With PBEsol, we obtain for TiBiFe2O6 (R3, No. 146) (-0.8% [0001] uniaxial strain) a mean atomic volume of 11 Å^3/atom.

With PBEsol, we obtain for Ti3WSi4 (Pmmm, No. 47) a mean atomic volume of 14 Å^3/atom.

Calculations on a nanosheet of Bi2Se2Te (under an in-plane biaxial strain of -1.6%) with CHGNet 0.3.0 (machine-learned potential) yield an energy relative to the unstrained structure of 0.978 meV atom⁻¹ and an average in-plane stress (tensile positive) of -0.279 N/m.

With MACE-MPA-0 (machine-learned potential), we obtain for CdZnSc4O8 (F-43m) an E_form of -3.0 eV atom⁻¹.

With r2SCAN, we obtain for Ba2NbSnO6 (Fm-3m, No. 225) (at 6 GPa) a mean atomic volume of 14 Å^3/atom.

With PET-OMat-S (machine-learned potential), we obtain for AuCu2Sn (Amm2, No. 38) (remark: without LO-TO splitting) a highest optical phonon frequency at Γ of 191 cm⁻¹.

With PBE+D3(BJ), we obtain for ordered W0.5Mo0.5S2 (P-6m2, No. 187) ((0001) in-plane biaxial strain of -2%) a mean atomic volume of 17 Å^3/atom.

With LDA, we obtain for BaBiO2Cl (Cmcm, No. 63) (under biaxial strain of +2% in the (001) plane, other dimensions fixed) a harmonic mean of the directional hole effective masses of 2.679 mₑ, an energy relative to the unstrained structure of 5.246 meV atom⁻¹ and a ⟨σ_∥⟩ (tension positive) of 1.942 GPa.

Calculations on VSn3S7Se (P3m1, No. 156) ((0001) in-plane biaxial strain of -1%) with rev-vdW-DF2 yield a lattice parameter along the a axis of 3.586 Å, a unit-cell edge length c of 23.62 Å, a D_calc of 4.485 g/cc, a ⟨d_NN⟩ of 2.544 Å, a smallest first-neighbour distance of tin of 2.567 Å and a maximum first-shell bond length around tin of 2.675 Å.

With PBEsol, we obtain for CdZn2O3 (Imm2) (-0.75% biaxial strain in the (001) plane) (remark: without LO-TO splitting) a highest optical phonon frequency at Γ of 531 cm⁻¹.

Calculations on NbTi3Si3Ge (Pm, No. 6) with PBEsol yield an average DOS within approximately ±0.2 eV of the Fermi level of 0.585 states/eV per atom.

Calculations on Cd3Bi2S2Cl8 (C2/m) with r2SCAN+rVV10 (remark: doubtful: it includes the strain energy of another functional's geometry) yield an E_form of -1.1 eV atom⁻¹.

Calculations on Ba2SrSn3O9 (P4/mmm, No. 123) ((001) in-plane biaxial strain of -3%) with PBEsol yield a (001) out-of-plane strain of 1.902 %.

With r2SCAN, we obtain for Ca3Fe2O6 (I4/mmm, No. 139) a total magnetic moment per atom of 0.0 μB per atom.

Calculations on wurtzite indium antimonide (P6_3mc, No. 186) with PBEsol yield a lowest zone-centre optic mode frequency (negative when imaginary) of 27.86 cm⁻¹.

Calculations on ordered Mg0.5Cd0.5Sn0.5Ge0.5O3 (R3, No. 146) with PBEsol yield an E_form of -1.9 eV atom⁻¹.